1. WCo3, (100) surface slab, ~8 Å slab cut parallel to {0001} of the hexagonal parent structure, with Cu occupying the outermost Co sites: HSE06 electron work function 4.97 eV
2. MgLa2N2(110) in I4/mmm, No. 139, 10.6-Å-thick slab: HSE06 electron work function 2.21 eV